hexagonal K3As (0001)/trigonal GaPO4 (10-10), lattice match 2 by r2SCAN+rVV10 with HSE06 band edges -> valence band offset ΔEv (positive if lower in GaPO4) 5.79 eV, conduction band offset ΔEc (positive if lower in GaPO4) -0.198 eV
cubic HfN (100) on chalcopyrite CuInTe2 (001) by r2SCAN+rVV10 (remark: this method failed a lab check: work of separation) -> work per unit area to separate the interface into two free surfaces 1.53 J/m^2
Au on InGaAs2(110) by r2SCAN with HSE06 band edges (remark: this method failed a lab check: a barrier's change between two contacts on one III–V crystal; this method failed a lab check: a barrier's change between two nitrides or other such compounds on Si or Ge) -> n-type SBH 0.105 eV, p-type SBH 0.414 eV
I4/mmm BaO2(001) on F-43m SiC(100) by r2SCAN+rVV10 with HSE06 band edges -> valence band offset ΔEv (positive if lower in SiC) 0.109 eV, conduction band offset ΔEc (positive if lower in SiC) 1.74 eV